Calculated properties

Compound & Symmetry & System & Theory & Remark & Result \\
\hline
tetragonal (P4mm) BaTiO3(001) sandwiched between RuO2-terminated SrRuO3(001) electrodes under short-circuit conditions & - & 17 cation planes thick, ending in BaO, cubic perovskite SrRuO3 strained to fit the film, abrupt single-domain model & PBEsol on r2SCAN+rVV10 geometries & not checked against measurements; sensitive to spin; a band edge may be pinned at the Fermi level & Ez in the film (+z along the out-of-plane polarization) -2.1 MV/cm \\
Mo in place of one Rh atom in the top plane of the stepped Rh(211) surface & - & - & BEEF-vdW on rescaled rev-vdW-DF2 geometries & the same calculation in rev-vdW-DF2 missed its lab check on pure metals & E_sub (Mo replacing Rh, solid Mo and Rh as references) -0.05 eV; segregation energy E_seg with respect to the same type of site at a depth of 4.5 Å (negative if this site is favoured) 0.76 eV \\
H-passivated Ge(001)-2×1 & - & band of the wag of GeH2 bonded to two Ge (mixed with the twist of GeH2 bonded to two Ge; 2 modes per cell) at the reacting site before the step H* + H* → H2(g) (with both atoms from the first of two neighbouring top atoms that aren't dimerised (GeH-H and GeH-H); each site atom also has an outer H), 2.6 nm² cell & PBEsol & - & harmonic band position averaged over modes with intensities as weights 560 cm⁻¹ \\
bare (001)-oriented monoclinic HfO2 surface & - & ordered monolayer of the thiol C12H26S (R-SH → RS* + H*, R = dodecyl, H* on a surface anion), 3.79 molecules per nm², 1 per cell & r2SCAN+rVV10 on rev-vdW-DF2 geometries & not checked against measurements & reaction energy per molecule relative to the uncoated surface and gas-phase molecules (negative = favorable) -2.76 eV \\
sandwich of non-crystalline Ta2O5 between TiN(001) slabs (oxygen content raised by 5.2 atoms per nm²) & - & model's 39 N atoms bonded to six Ti in the electrode in a stack & PBEsol on r2SCAN geometries & atoms' shifts narrowly missed their lab check; one small model of the interface & average initial-state shift of the nitrogen 1s binding energy with respect to its mean value inside the electrode -0.14 eV; min. initial-state N 1s BE shift vs. the mean BE inside the electrode -0.42 eV; N 1s ΔBE (initial state, max) vs. the electrode-interior average 0.09 eV \\
freestanding (111) film of cubic-phase CeO2 (fluorite, space group Fm-3m) with a thickness of 5 cation layers & - & with 1 × (O replaced by 2 F) on each face per 51 Å² cell & r2SCAN+rVV10 & not checked against measurements & surface formation energy (mean of both faces, relative to the crystal and free HF and H2O at 0 K) 0.53 J m-2; energy relative to the bulk cubic (fluorite, Fm-3m) phase and free HF and H2O at 0 K 167.1 meV per cation; ΔE_rxn per O exchanged for 2 F (clean-slab reference, HF consumed, H2O formed, negative if favored) -1.689 eV; magnitude of the vacuum-level offset between the two faces 0.00 eV; ionisation energy change ΔIE from the bare film (bulk band-edge reference, two-face average) 1.16 eV \\
V_O–Cl complex near the a-Al2O3/a-InGaZnO4 interface & - & 1.2 Å into the amorphous Al2O3 from interface 1 & HISS & one site in one model; includes a wider rearrangement of the stack; a lower structure may be missing; not checked against measurements & passivation energy with respect to molecular Cl2 for EF at midgap of amorphous InGaZnO4 (exothermic < 0) 0.12 eV; passivation reaction energy at the midgap Fermi level of amorphous InGaZnO4, HCl consumed and 1/2 H2 formed (negative if exothermic) 1.14 eV \\
GaP & F-43m & Sc substituting for Ga at an intrinsic stacking fault (ISF) on (111), charge 0, relative to its site in the bulk & PBEsol on rescaled r2SCAN geometries (VASP) & not checked against measurements & E_site at d = 0.4 Å from the fault center (cation-face side, hexagonal layer) -0.106 eV; E_site (hexagonal stacking, 2.8 Å from the fault midplane toward the anion face) -0.054 eV \\
methylated amorphous SiO2 with 2.8 Si-CH3/nm² and 1.4 OH/nm² (model of SiOCH) & - & butyltrihydroxysilane adsorbed, 1.45 nm² cell, gas at 10 Pa & transition-state theory on r2SCAN+rVV10 & not checked against measurements; one patch of a glass that a learned potential made; the slab may have a lower form & log10 of the fractional coverage of physisorbed or chemisorbed intact molecules in equilibrium with the gas at 250 °C, not counting reactions -5.8 \\
InGaZnO4 & P2/m & Al on Zn's site, Ga and Zn ordered in rows, charge +1, atom: O with 2 Ga at 1.91 Å, 1 Zn at 2.02 Å and 1 Al at 2.24 Å, 2.2 Å from the defect & HSE06 ΔSCF on r2SCAN geometries & such values missed their lab check & ΔEB(O 1s) relative to the same site in the perfect lattice 0.82 eV; ΔEB(O 1s) relative to the perfect-crystal O site average 1.09 eV \\
Cu–Se pair (neutral atoms, isolated) & - & lowest electronic state found & scalar-relativistic r2SCAN & - & highest occupied molecular orbital (HOMO) energy at r = 0.25 Å -1.58 eV; highest occupied molecular orbital (HOMO) energy at r = 0.3 Å -1.91 eV; highest occupied molecular orbital (HOMO) energy at r = 0.35 Å -5.09 eV; highest occupied molecular orbital (HOMO) energy at r = 0.4 Å -4.07 eV; highest occupied molecular orbital (HOMO) energy at r = 0.45 Å -4.44 eV; highest occupied molecular orbital (HOMO) energy at r = 0.5 Å -3.21 eV \\
acidic Si–C hydrolysis (cluster: Si(OSiH3)2(OH)-CH3, model for: low-k SiCOH, etchant: aq. H3O⁺) & - & 3 further explicit waters, etchant at 1 mol/L, dissociative path & B3LYP-D4/C-PCM & this method missed its lab check; probably too high, as the hydronium must stay beside the bond & Gibbs free energy increase at 25 °C between the two points that define the ωB97M-V barrier 190.6 kJ/mol \\
a-WO3 with 4.1 OH/nm² (W native oxide model) & - & reaction Ru(EtCp)2 → C14H17Ru* + H* (by C-H scission; Ru(EtCp)2 = bis(ethylcyclopentadienyl)ruthenium), 1.46 nm² cell, gas at 10 Pa & transition-state theory on r2SCAN+rVV10 & this method missed its lab check on sticking probabilities; a by-product's leaving isn't counted; a higher saddle may lie on the way; an unconfirmed saddle; an upper limit; one patch of a glass that a learned potential made; the product can fall back, so it assumes a further step that takes 1 s; with estimated vibrations & log10 of the net rate per site in s⁻¹ at 150 °C, ignoring competing reactions -19.0; log10 of the net rate per site in s⁻¹ at 250 °C, ignoring competing reactions -18.1; log10 of the net rate per site in s⁻¹ at 350 °C, ignoring competing reactions -17.5; log10 of the net rate per site in s⁻¹ at 450 °C, ignoring competing reactions -17.0 \\
wurtzite-type Al0.67Sc0.33N doped with silicon on 2.08% of the cation sites and carbon on 2.08% of the anion sites & - & stress-free, one quasi-random Al31Sc16SiCN47 cell, single domain & PBEsol & not checked against measurements & piezoelectric stress constant e33 2.72 C m⁻²; piezoelectric stress constant e31 -0.80 C m⁻²; piezoelectric stress constant e15 -0.24 C m⁻²; piezoelectric stress constant e31,f of a clamped thin film -2.73 C m⁻² \\
gaseous AuMe(N2) & - & - & PBE0-D3(BJ) & - & Au-C bond distance, center to ligand 2.008 angstrom; Au-N bond distance, center to ligand 2.036 angstrom; IAO partial charge of the central Au atom 0.34 e; net Bader charge on the Au center 0.19 e \\
KCu4Sb2 & R-3m & r2SCAN structure & PBEsol + Boltzmann transport with a constant mean free path & not checked against measurements & orbital MR (B ⊥ I, Bλ = 100 T nm, three-axis average) 1.8 %; orbital MR (B ⊥ I, Bλ = 1000 T nm, three-axis average) 54 %; longitudinal orbital MR ratio [ρ(B) − ρ(0)]/ρ(0) at Bℓ = 100 T nm, three-axis mean 1.4 %; longitudinal orbital MR ratio [ρ(B) − ρ(0)]/ρ(0) at Bℓ = 1000 T nm, three-axis mean 16 % \\
Al8Mo3 & C2/m & 0.2 at.% excess Al, cell with β = 101° & r2SCAN + dilute-defect thermodynamics & this method missed its lab check on diffusion in compounds & Q_eff for Al vacancy-mediated diffusion, ∥ b, 300 °C (E_f + Em) 3.48 eV; Q_eff for Al interstitial-mediated diffusion, ∥ b, 300 °C (E_f + Em) 3.61 eV \\
second intermediate species in Si–N bond rupture through attack of OH⁻ on Si(NH2)2(OH)-NH2 (a molecular model of silicon nitride) in aqueous medium & - & 3 further explicit waters, etchant at 1 mol/L, associative path; at this point: adduct & B3LYP-D4/C-PCM & - & Si–N distance to the leaving group 2.125 angstrom \\
Si & - & Si self-interstitial, in its lowest form at each charge & r²SCAN & - & ΔV_rel (q = +2, EF = EV) 12.1 Å3; trace of the relaxation volume tensor for q = +2, EF at the CBM 6.5 Å3; gradient of formation energy against tensile biaxial strain, (001) plane, charge +2, p-type limit (EF at VBM) -93 meV/%; linear coefficient of E_f(ε) for uniaxial stress in the [110] direction, ε > 0 in tension, charge state +2, εF at the VBM -43 meV/% \\
HfZrO4 & Pc & Pt on the Hf site, net spin 0 μB at charge -2 and 1 μB at charge -3, in a metastable form at charge -2 & r²SCAN & it has rearranged away from the named sites; one charge is never the lowest (negative U); such energies were too low in their lab check & vertical photoionization energy for electron emission from charge state -3 2.84 eV \\
ligand-exchange pathway from ScBr3 + SiH2Cl2 to ScBr2Cl + SiH2BrCl in the gas phase & - & - & transition-state theory with Eckart tunneling on ωB97M-V//ωB97X-D3(BJ) & not checked against measurements & log10 of the per-collision reaction probability at 100 °C in the high-pressure limit -7.2; log10 of the per-collision reaction probability at 200 °C in the high-pressure limit -6.8; log10 of the per-collision reaction probability at 300 °C in the high-pressure limit -6.5; log10 of the per-collision reaction probability at 400 °C in the high-pressure limit -6.3 \\
clean (111) surface of copper & - & F atom (bonded to Ge, and to Cu of the surface; F-Ge 1.97 Å, F-surface Cu 2.01 Å; one of 2 alike) of intact adsorbed GeF4, coverage 1.14 per nm² & RPBE ΔSCF on r2SCAN+rVV10 geometries & its lab check passed, but had no case like this; at best metastable, as a reacted form is lower & BE(F 1s) relative to the Fermi edge with single-line experimental calibration 682.96 eV \\
the reaction MoCl5* → MoCl4* + Cl* on Mo(110) precovered with 5.3 H per nm² & - & 1.12 nm² cell & rev-vdW-DF2 & this method missed its lab check on clean surfaces' barriers; the clean surface's value is doubtful; further bonds break past the saddle & ΔETS relative to the clean surface (gas-phase reference for both) -0.04 eV \\
La2Ir7 & R-3m & r2SCAN structure & HSE06 + Boltzmann transport with a constant relaxation time & the same calculation in r2SCAN missed its lab check on Hall coefficients for a constant mean free path & ordinary Hall coefficient R0 at 295 K in a weak field parallel to a (negative for electron-like carriers) 3.31 ×10⁻¹⁰ m³/C; ordinary weak-field Hall coefficient at 295 K with the field along the c axis (negative for electron-like carriers) 1.98 ×10⁻¹⁰ m³/C; low-field ordinary Hall constant at 295 K, averaged over field directions (positive if hole-like) 2.87 ×10⁻¹⁰ m³/C \\
single Pb adatom on a MoS2 monolayer & - & - & r2SCAN+rVV10 & - & nearest S neighbor distance in the transition-state geometry of the most favorable hop 2.80 angstrom; adatom height at the transition state of the easiest hop, relative to the clean surface's outermost atom 2.35 angstrom; Bader charge at the saddle point of the lowest-barrier hop 0.57 e; abs(μ_spin) on the adatom (Hirshfeld, easiest-hop saddle) 0.99 μ_B \\
gas-phase reaction MoO2(OH)2 → MoO2(OH) + OH & - & - & ωB97M-V//PBE0-D3(BJ) & not checked against measurements & bond-breaking enthalpy at 298 K 443.7 kJ/mol; ΔrG (298 K, 1 bar) 394 kJ/mol; ΔrG (500 K, 1 bar) 360 kJ/mol; ΔrG (700 K, 1 bar) 327 kJ/mol \\
an isolated pair of neutral Ar and Mn atoms & - & lowest electronic state found, relative to the separate atoms & scalar-relativistic PBE0 & not checked against measurements & interaction energy at a separation of 3 Å 0.197 eV; interaction energy at a separation of 3.25 Å 0.101 eV; interaction energy at a separation of 3.5 Å 0.047 eV \\
gas-phase dissociative electron attachment e⁻ + SnMe(OH)2 → Sn(OH)2 + CH3⁻ & - & - & ωB97M-V//ωB97X-D3(BJ) & not checked against measurements & thermochemical threshold at 0 K 0.74 eV \\
addition WO2Cl2(g) + HCHO(g) → W(HCOO)(OH)Cl2(g) & - & - & ωB97M-V//ωB97X-D3(BJ) & - & Eckart tunneling correction factor for the highest transition state on the singlet pathway at 100 °C 26; Eckart tunneling correction factor for the highest transition state on the singlet pathway at 200 °C 4.6; Eckart tunneling correction factor for the highest transition state on the singlet pathway at 300 °C 2.6; Eckart tunneling correction factor for the highest transition state on the singlet pathway at 400 °C 1.9 \\
neutral loss of C2H4 on electron ionization of gaseous Ir(C2H4)2 (products: Ir(C2H4)⁺ + C2H4 + 2 e⁻) & - & - & CCSD(T)//ωB97X-D3(BJ) & not checked against measurements & thermochemical threshold at 0 K 9.83 eV \\
hydroxyl-terminated α-Al2O3(0001), 15.3 bridging OH per nm² & - & reaction O-H* + SiMe3(OMe) → O-SiMe3* + MeOH (first ligand exchange), 1.37 nm² cell & r2SCAN+rVV10 & this method missed its lab check on barriers & activation energy with respect to the adsorbed reactant 1.60 eV; transition state energy with respect to the isolated reactants 0.88 eV; reverse barrier relative to an intermediate state 0.18 eV; overall energy barrier including desorption (largest rise from any state to a later one) 2.31 eV \\
β-Si3N4 & - & C on the N site paired with C on the Si site, charge 0, spin 1/2, on the N site with 3 Si at a mean 1.73 Å, about Cs symmetry, nucleus: Si with 3 N at 1.72 to 1.75 Å and 1 C at 1.86 Å, 1.86 Å from the atom with the most spin & HSE06 & - & net spin within the atom's Voronoi cell 0.018 electrons; spin-up minus spin-down s occupation in the atom's PAW sphere -0.004 electrons; p-projected spin magnetization within the atom's PAW sphere -0.005 electrons; Nd↑ − Nd↓ in the atom's PAW sphere 0.010 electrons \\